First-principles data

At the r2SCAN with semicore states level, a Zn atom (bonded to 4 O at 1.96 to 2.01 Å) in amorphous InGaZnO4 cooled from the melt at 3 K/ps (defect-free quenched configuration #7) (remark: such values missed their lab check; a learned potential made the glass) shows a ⁶⁷Zn C_Q of -17.7 MHz.
At the DFT (r2SCAN) level, a Zn atom (bonded to 4 O at 1.92 to 2.05 Å) in amorphous In-Ga-Zn oxide (In:Ga:Zn = 2:2:1) (defect-free, quenched sample 7) (remark: such values missed their lab check; a learned potential made the glass; the sign means little, as η is near 1) shows a ⁶⁷Zn C_Q of -21.5 MHz and an electric-field-gradient (EFG) asymmetry η of 0.95.
At the LAK on r2SCAN geometries level, a Zn atom (bonded to 4 O; 2.97 Å from the defect) at interstitial H (charge -1; as H on metal; nearest metals Ga at 1.6 Å, Zn at 2.6 Å, Zn at 2.9 Å, Zn at 3.0 Å and Zn at 3.0 Å) in amorphous phase of In-Ga-Zn-O with 1:1:4 cation stoichiometry (remark: such values missed their lab check; a learned potential made the glass; usually not the lowest form at this charge) shows a ⁶⁷Zn C_Q of -23.0 MHz.
At the DFT (r2SCAN) level, a Zn atom (bonded to 4 O; 2.58 Å from the defect) at an O vacancy (charge +2; the missing O was bonded to 2 In and 2 Zn; nearest metals In at 2.1 Å, Zn at 2.6 Å, Zn at 2.6 Å, In at 2.7 Å and Zn at 3.2 Å) in amorphous indium zinc oxide with an atomic In:Zn ratio of 1:3 (remark: such values missed their lab check; a learned potential made the glass; includes a lasting rearrangement of the glass) shows a ⁶⁷Zn C_Q of -21.4 MHz and an electric-field-gradient (EFG) asymmetry η of 0.41.
According to DFT (r2SCAN), a Zn atom (bonded to 4 O; 3.46 Å from the defect) at an O vacancy (charge +2; the missing O was bonded to 2 In and 1 Zn; nearest metals Zn at 2.1 Å, In at 2.4 Å, In at 2.4 Å, Zn at 3.0 Å and In at 3.3 Å) in amorphous phase of In-Ga-Zn-O with 5:1:6 cation stoichiometry (remark: such values missed their lab check; a learned potential made the glass; includes a lasting rearrangement of the glass) has a ⁶⁷Zn C_Q of 18.0 MHz and an electric-field-gradient (EFG) asymmetry η of 0.69.
According to DFT (r2SCAN), a Zn atom (bonded to 4 O; 3.81 Å from the defect) at an O vacancy holding two H (charge +2; as one H on metal and a hydroxyl; the missing O was bonded to 3 In and 1 Zn; nearest metals Zn at 1.9 Å, In at 2.0 Å, In at 2.3 Å, In at 2.9 Å and Zn at 3.7 Å) in amorphous In-Ga-Zn oxide (In:Ga:Zn = 1:1:2) (remark: such values missed their lab check; a learned potential made the glass) has a ⁶⁷Zn C_Q of -29.3 MHz and an electric-field-gradient (EFG) asymmetry η of 0.69.
According to DFT (r2SCAN), a Zn atom (neighbours O at 1.91, 1.95 and 2.00 Å; H at 1.70 Å; nearest metal Ga at 2.85 Å; 1.7 Å from the defect) at an O vacancy holding one H (charge +1; as H on metal; the missing O was bonded to 1 Ga and 3 Zn; nearest metals Zn at 1.7 Å, Zn at 1.9 Å, Zn at 2.1 Å, Ga at 2.7 Å and In at 3.5 Å) in amorphous In-Ga-Zn oxide (In:Ga:Zn = 1:2:1) (remark: such values missed their lab check; a learned potential made the glass) has a ⁶⁷Zn C_Q of 19.1 MHz and an electric-field-gradient (EFG) asymmetry η of 0.87.
According to HSE06 on r2SCAN geometries, a Zn atom (bonded to 5 O; 2.51 Å from the defect) at interstitial H (charge -1; as a hydroxyl; nearest metals Zn at 2.5 Å, Ga at 2.5 Å, Ga at 2.6 Å, Ga at 2.8 Å and Ga at 3.2 Å) in amorphous In-Ga-Zn oxide (In:Ga:Zn = 2:3:1) (remark: such values missed their lab check; a learned potential made the glass; metals trap two of the electrons, and in HSE06 such forms are almost never as stable as charge +1) has a ⁶⁷Zn C_Q of 5.3 MHz.
At the DFT (r2SCAN) level, a Zn atom (bonded to 5 O; to 4 O without the defect; 2.46 Å from the defect) at interstitial H (charge +1; as a hydroxyl; nearest metals Zn at 2.5 Å, Zn at 2.5 Å, Zn at 2.5 Å, In at 2.6 Å and Zn at 3.1 Å) in amorphous In-Ga-Zn oxide (In:Ga:Zn = 1:3:6) (remark: such values missed their lab check; a learned potential made the glass) shows a ⁶⁷Zn C_Q of -10.5 MHz and an electric-field-gradient (EFG) asymmetry η of 0.71.
According to LAK on r2SCAN geometries, a Zn atom (bonded to 4 O; 3.97 Å from the defect) at interstitial H (charge +1; as a hydroxyl; nearest metals Zn at 2.4 Å, Zn at 2.6 Å, In at 2.6 Å, In at 2.8 Å and In at 3.0 Å) in amorphous In-Zn oxide (In:Zn = 1:1) (remark: such values missed their lab check; a learned potential made the glass) has a ⁶⁷Zn C_Q of 17.1 MHz.
At the r2SCAN with semicore states level, a Zn atom (bonded to 4 O at 1.94 to 2.05 Å) in amorphous phase of In-Ga-Zn-O with 2:1:1 cation stoichiometry (defect-free quenched configuration #4) (remark: such values missed their lab check; a learned potential made the glass) shows a ⁶⁷Zn C_Q of 24.8 MHz.
At the DFT (r2SCAN) level, a Zn atom (bonded to 4 O; 2.57 Å from the defect) at an O vacancy holding two H (charge +2; as one H on metal and a hydroxyl; the missing O was bonded to 2 Ga and 1 Zn; nearest metals Ga at 1.8 Å, Ga at 1.9 Å, Zn at 2.3 Å, Zn at 2.7 Å and Zn at 3.6 Å) in amorphous gallium zinc oxide with an atomic Ga:Zn ratio of 1:2 (remark: such values missed their lab check; a learned potential made the glass) shows a ⁶⁷Zn C_Q of -5.7 MHz and an electric-field-gradient (EFG) asymmetry η of 0.35.